Calculated properties

DFT (r2SCAN) run on In2GaAlS5O (space group #8), -2.4% uniaxial deformation along [010] (remark: doubtful) finished: harmonic mean of the directional hole effective masses = 0.655 m₀
DFT (r2SCAN) run on PbTi2SnO6 (space group #99), ε_biax = -0.75% in the (110) plane finished: harmonic mean of the directional hole effective masses = 0.503 m₀, strain energy = 0.800 meV atom⁻¹, average in-plane stress (σ_xx + σ_yy)/2 (tensile > 0) = -1.029 GPa
DFT (r2SCAN) run on InGaAl2S5O (space group #1) (remark: doubtful) finished: harmonic mean of the directional hole effective masses = 1.071 m₀
DFT (PBEsol) run on Pb2SnTiO6 (space group P4/mmm) finished: harmonic mean of the directional hole effective masses = 0.467 m₀
DFT (PBE) run on InNbC2 (space group #186), at the lattice parameters of InVC2 finished: harmonic mean of the directional hole effective masses = 0.616 m₀
DFT (PBE) run on gamma-Si3N4, 4 GPa (remark: doubtful) finished: harmonic mean of the directional hole effective masses = 0.770 m₀
DFT (PBE) run on InGa6ScN8 (space group #111) finished: harmonic mean of the directional hole effective masses = 1.652 m₀
revPBE run on Sr3HfSnO7 (space group #107), +2.25% (001) biaxial strain, out-of-plane dimension fixed finished: harmonic mean of the directional hole effective masses = 1.408 m₀
mBJ run on In3AlN4 (space group #6), -1% uniaxial deformation along [100] finished: harmonic mean of the directional hole effective masses = 0.495 m₀
AM05 run on YAgSTe (space group Pmm2) (remark: doubtful: the gap is so narrow that the bands may be inverted) finished: harmonic mean of the directional hole effective masses = 0.679 m₀
DFT (LDA) run on KCs3BrICl2 (space group #123), shear strain of +3% between the [001] and [100] directions finished: harmonic mean of the directional hole effective masses = 0.888 m₀, strain energy = 0.459 meV atom⁻¹, shear stress τ = 0.116 GPa
GLLB-SC run on Ge2Y2Te5 (space group #164) finished: harmonic mean of the directional hole effective masses = 1.123 m₀
DFT (LDA) run on Ba2ZrTiO6 (space group Amm2) (remark: doubtful) finished: harmonic mean of the directional hole effective masses = 1.183 m₀
TPSS run on SrMg2Bi2 (space group #164), at the lattice parameters of CaMg2Bi2 finished: harmonic mean of the directional hole effective masses = 0.117 m₀
PBE+D3(BJ) run on KLaSn2O6 (space group #123) (remark: doubtful) finished: harmonic mean of the directional hole effective masses = 2.211 m₀
AM05 run on BaSrTi2O6 (space group #99), ε_biax = +1.5% in the (001) plane (remark: doubtful) finished: harmonic mean of the directional hole effective masses = 1.753 m₀
RPBE run on LaTaO4 (space group #13) finished: harmonic mean of the directional hole effective masses = 1.950 m₀
DFT (PBE) run on thortveitite-type Zn2P2O7 finished: harmonic mean of the directional hole effective masses = 1.419 m₀
RPBE run on MgZnO2 (space group #166), ε_biax = -2% in the (0001) plane finished: harmonic mean of the directional hole effective masses = 1.186 m₀, strain energy = 8.797 meV atom⁻¹, average in-plane stress (σ_xx + σ_yy)/2 (tensile > 0) = -7.208 GPa
DFT (r2SCAN) run on BAlAsSb (space group R3m) finished: harmonic mean of the directional hole effective masses = 0.207 m₀
DFT (PBEsol) run on Ga5AlN6 (space group P3m1), -1% uniaxial strain along [11-20] finished: harmonic mean of the directional hole effective masses = 0.521 m₀, strain energy = 1.059 meV atom⁻¹, σ_uniaxial (tensile > 0) = -2.960 GPa
WC run on YScGaN3 (space group Imm2) finished: harmonic mean of the directional hole effective masses = 0.504 m₀
GLLB-SC run on NbS2Cl2 (space group C2/m), -0.8% uniaxial strain along [100] (remark: doubtful) finished: harmonic mean of the directional hole effective masses = 2.233 m₀
DFT (PBE) run on Li2TaNbO6 (space group #148), ε_biax = +4.5% in the (0001) plane (remark: doubtful) finished: harmonic mean of the directional hole effective masses = 2.059 m₀